Calculated properties

Q: What does MACE-MPA-0 (machine-learned potential) give for NbMo$_{6}$ (#148)?
A: The ΔH$_{f}$ is -0.05 eV atom⁻¹.

Task: estimate the LDA result for AlGeSe (#12).
Answer: volume per atom 23.4 Å3/atom

Task: estimate the r²SCAN result for neutral rhodium on the tantalum site (Rh$_{Ta}$) in TaRhCu$_{2}$ (#119) (periodic cell with 36 atoms).
Answer: average nearest-neighbor outward relaxation at the defect site -0.012 Å and largest displacement magnitude among host-lattice atoms 0.067 Å

Task: estimate the r²SCAN result for SmPtSi (#109).
Answer: electronic density of states near the Fermi level (within about 0.2 eV) 1.337 states/eV per atom, DOS spin polarization near E$_{F}$ 61.70 % and maximum site-projected spin moment 5.216 μ_B

Task: estimate the HISS result for a (110)-oriented Ag$_{2}$GeTe$_{3}$ surface (#36) (6.6 Å thick film) (remark: doubtful: it includes the strain energy of another functional's geometry).
Answer: surface energy γ 0.23 J/m^2

As measured, GaAs0.5Sb0.5 (alloy, F-43m) has a band gap of 0.81 eV.
Q: What does evGW0@r2SCAN give for ordered GaAs$_{0.5}$Sb$_{0.5}$ (#122)?
A: The calculated E$_{g}$^dir is 1.270 eV.

Q: What does HSE06 give for a (101)-oriented PtCu$_{4}$ surface (#139) (10.8 Å thick film) (remark: doubtful: it includes the strain energy of another functional's geometry)?
A: The surface energy γ is 1.60 J/m^2.

Task: estimate the r²SCAN result for a (010)-oriented FeNiB$_{2}$ surface (#11) (9.0 Å thick film).
Answer: calculated electronic band gap 0.00 eV

Q: What does HSE06 give for the (010) surface of Cs2TlAs (P21/m) (7.5 Å film)?
A: The EA is 1.66 eV.

Task: estimate the PBEsol result for Mg3IrGa3Ge2 (P-62m).
Answer: ΔH$_{f}$ -0.33 eV atom⁻¹

Task: estimate the PBEsol result for SrPtTeO$_{6}$ (#149).
Answer: Debye temperature derived from elastic moduli 363.0 K

Experiment gives undoped CuInS2 (chalcopyrite, I-42d) a band gap of 1.55 eV (direct).
Task: estimate the r2SCANh result for a substitutional zirconium impurity at the indium site (Zr$_{In}$) in roquesite (copper indium sulfide) (1 out of 8) (remark: doubtful: the moment doesn't fit the electron count, so bands are partly filled on this k-mesh).
Answer: calculated widest band gap in the vicinity of the Fermi level 1.051 eV, calculated E$_{LUMO}$ − E$_{HOMO}$ 0.000 eV, net magnetic moment of the simulation cell (spin only) 0.750 μ_B and maximum site-projected spin moment 0.401 μ_B

Q: What does SOGGA give for Hf2RuSi2 (C2/m)?
A: The electronic density of states near the Fermi level (within about 0.4 eV) is 0.487 states/eV per atom.

Task: estimate the HSE06 result for Mg2CdSe3 (Cc).
Answer: ΔH$_{f}$ -1.20 eV atom⁻¹

Q: What does HSE06+D3(BJ) give for a 2D slab of Hf$_{3}$S$_{2}$SeTe$_{3}$ (#146) (4-layer-thick film) (remark: doubtful: the run may have ended in a false, metastable or unconverged electronic or spin state)?
A: The calculated electronic band gap is 0.21 eV.

Q: What does r2SCAN+SOC give for Ba$_{2}$Rh (#164) (remark: doubtful: it includes the strain energy of another functional's geometry)?
A: The ΔH$_{f}$ is -0.18 eV atom⁻¹.